First-principles data

an isolated H2O molecule on unsupported graphene with a V_6 pore (one hexagon removed) lined by 6 N atoms in place of C was studied in rev-vdW-DF2 on r2SCAN+rVV10 geometries (remark: r2SCAN+rVV10 missed its lab check on the few such cases measured), where its adsorption energy at the physisorption minimum (negative for binding) equals -0.550 eV.